Calculated properties

Compound	Space group	Case	Theory	Remark	Result
SiO2 (amorphous, surface OH: 4.1 nm⁻²)	-	band of the Si-O stretch of OH bonded to Si (mixed with the motion of the slab's own bonds; one mode per cell) at the reacting site after the step O-H* + O-SiCl3* → (O)2SiCl2* + HCl (earlier: SiCl4 binds at O-H and loses Cl as HCl), 1.5 nm² cell	r2SCAN+rVV10	not checked against measurements; one small patch, and a learned potential made the glass; the product may have lower forms	infrared intensity (per cell, field normal to the surface) 0.0 km/mol
O diffusion along the coincidence interface of Rh(111) with TiN(001)	-	matched at 16:11 surface cells, rotated by 4.3°, TiN strained by 2.4% and -0.8%	r²SCAN	this method missed its lab check; an idealized interface	activation energy including any defect formation (along [-101]) 1.75 eV; activation energy including any defect formation (along [1-21]) 1.75 eV; activation energy in the easiest direction minus the bulk's 0.22 eV; activation energy in the easiest direction minus the bulk's, plus the segregation energy -1.81 eV
a single Co adatom on Cu(100) with Zn in a quarter of its top layer	-	-	PBEsol	the same calculation in r2SCAN+rVV10 missed its lab check on metal adatoms; the added element's arrangement is assumed	adsorption energy from the free atom (negative if bound) -3.691 eV
amorphous In-Ga-O with In:Ga = 1:2	-	Ga atom (neighbours O at 1.83, 1.84, 1.85 and 1.89 Å; nearest metal Ga at 3.03 Å; 5.36 Å from the defect) at an O vacancy holding one H (charge 0; as H on metal; the missing O was bonded to 1 In and 3 Ga; nearest metals Ga at 1.4 Å, Ga at 2.2 Å, In at 2.3 Å, Ga at 2.7 Å and Ga at 3.3 Å)	r²SCAN	a learned potential made the glass; it may ionize in a larger cell; this form is never the stable one in HSE06	net s spin on the atom (in its PAW sphere) 0.006 electrons; net p spin on the atom (in its PAW sphere) 0.004 electrons; net d spin on the atom (in its PAW sphere) 0.001 electrons
amorphous In-Ga oxide (In:Ga = 1:1)	-	O atom (of a hydroxyl; neighbours Ga at 1.92 Å (which has 4 O), In at 2.14 Å (5 O); H at 1.007 Å; 1.01 Å from the defect) at interstitial H (charge -1; as a hydroxyl; nearest metals Ga at 2.3 Å, Ga at 2.5 Å, In at 2.5 Å, In at 3.2 Å and In at 3.2 Å)	HSE06 ΔSCF on r2SCAN geometries	a learned potential made the glass; metals trap two of the electrons, and in HSE06 such forms are almost never as stable as charge +1; includes a lasting rearrangement of the glass; without the cell's charged background, about 0.2 eV higher per unit of positive charge	core-level O 1s binding-energy shift (relative to its element's mean in the defect-free film) 0.82 eV
the gas-phase oxidative addition RhCl(CO)2 + HF → RhHClF(CO)2	-	-	r2SCAN-D4//ωB97X-D3(BJ)	the same calculation in ωB97M-V missed its lab check on activation energies	activation enthalpy at 298 K (from separated reactants, singlet path) 26.7 kJ/mol
diffusion of the pair of substitutional Cl and a vacancy on Co sites in bulk CoSi2	-	-	PBEsol	the same calculation in r2SCAN missed its lab check; a path might leave an antisite behind	migration barrier 2.62 eV
amorphous In-Zn oxide (In:Zn = 2:1)	-	O atom (bonded to 2 In and 2 Zn; 3.10 Å from the defect) at an O vacancy holding one H (charge -1; as H on metal; the missing O was bonded to 3 In; nearest metals In at 1.8 Å, In at 2.0 Å, In at 3.0 Å, In at 3.5 Å and Zn at 3.5 Å)	r²SCAN	such values missed their lab check; a learned potential made the glass; it may ionize in a larger cell; metals trap two of the electrons, and in HSE06 such forms are almost never as stable as charge +1; includes a lasting rearrangement of the glass	quadrupole coupling C_Q of ¹⁷O -2.33 MHz; field-gradient asymmetry η 0.26
amorphous oxide with a metal composition of In:Ga:Zn = 3:2:1	-	Ga atom (neighbours O at 1.84, 1.85 and 1.87 Å; nearest metal In at 2.89 Å; 1.88 Å from the defect) with the most spin in its sphere at an O vacancy with one H 3.4 Å away (charge 0; as H on metal; the missing O was bonded to 2 In and 2 Ga; the metals nearest to the vacant site are Ga at 1.9 Å, In at 2.0 Å, Zn at 2.2 Å, Ga at 2.9 Å and Zn at 3.7 Å)	LAK on r2SCAN geometries	a learned potential made the glass; this form is never the stable one in HSE06	net s spin on the atom (in its PAW sphere) 0.073 electrons; net p spin on the atom (in its PAW sphere) 0.077 electrons; net d spin on the atom (in its PAW sphere) 0.012 electrons
reaction Mo(cyclo[C(CH2)CHCHCHCHCH])(PhMe)* → Mo(PhMe)* + cyclo[C(CH2)CHCHCHCHCH]* on Mo(110)	-	-	harmonic transition-state theory on RPBE//rev-vdW-DF2	an adsorbate's ring lies on the surface, and has nearly left its metal	log10 of the forward rate constant in s⁻¹ (200 °C) 7.8; log10 of the forward rate constant in s⁻¹ (300 °C) 8.8; log10 of the forward rate constant in s⁻¹ (400 °C) 9.5; log10 of the backward rate constant in s⁻¹ (300 °C, per site at unit coverages) 2.1
initially bare InP(110), after adsorbing 0.7 O per nm²	-	removal of one surface atom as InO(g), 1.47 nm² cell	RPBE//r2SCAN+rVV10	not checked against measurements; an upper bound; this coverage is unstable against its neighbours, or a lower structure was missed	removal energy (at the easiest site found, with any ligands taken from the surface) 4.57 eV
Si	-	Au(Si)-S(Si) pair, charge +1, spin 1, about C3v symmetry	PBEsol on HSE06 geometries	the ground state is unsure	net spin on all the Au atoms 0.32 electrons; net spin on all the S atoms 0.02 electrons; net spin on all the Si atoms 1.66 electrons
bare Ta(110)	-	ordered monolayer of the carboxylic acid C7H5F9O2 (R-COOH → RCOO* + ½ H2, R = 1H,1H,2H,2H-perfluorohexyl)	rev-vdW-DF2	not checked against measurements; a small difference, which magnifies errors; at one density or more, a carboxylate has bent over, and binds through its carbon too	reaction energy per added molecule (on going from 2.61 to 3.26 per nm², negative if favourable) -5.0 eV; reaction energy per added molecule (on going from 3.26 to 3.72 per nm², negative if favourable) -2.4 eV
RuTi	#221	vacancy-mediated migration of chromium, on Ru's site, paired with a vacancy of Ru, rich limits set by the pure elements or spontaneous vacancies, ignoring other compounds	PBEsol on r2SCAN geometries	the same calculation in r2SCAN missed its lab check; an upper bound; diffusion in real samples may be far faster	activation energy of diffusion with equilibrium vacancies (Ru-rich) 6.96 eV; activation energy of diffusion with equilibrium vacancies (Ti-rich) 5.45 eV
monoclinic HfO2	P21/c	Ti on Hf's site next to interstitial N, net spin 1 μB at charge 0 and 0 μB at charge -1	HSE06 + one-dimensional multiphonon theory	one charge is never the lowest (negative U); the host also self-traps holes; other routes probably dominate; depends on where the coupling is taken; such values missed their lab check badly, and real capture can be far faster	direct multiphonon capture cross-section at 300 K (hole capture at charge -1) 1.3e-19 cm²; direct multiphonon capture cross-section at 150 K (hole capture at charge -1) 7.7e-20 cm²; direct multiphonon capture cross-section at 450 K (hole capture at charge -1) 2.7e-19 cm²; direct multiphonon capture coefficient at 300 K (hole capture at charge -1) 8.6e-13 cm³/s; activation energy of the capture cross-section near 300 K (hole capture at charge -1) 0.04 eV
TiN(001)/a-Ta2O5/TiN(001) stack with 5.2 extra O atoms per nm²	-	O atom (bonded to 2 Ta at 1.87 to 1.92 Å with an angle of 157°; 3.4 Å from the defect's centre; 5.2 Å into the amorphous Ta2O5 from the electrode's outer plane) at N on O's site (2.0 Å into the amorphous Ta2O5 from the electrode's outer plane) in a stack	r2SCAN ΔSCF	atoms' shifts narrowly missed their lab check; one small model of the interface; the shift's zero is unsure by a few tenths of an eV	core-level O 1s binding-energy shift (relative to the mean line 3 to 5.5 Å from the metal in the amorphous Ta2O5 without the defect) -0.16 eV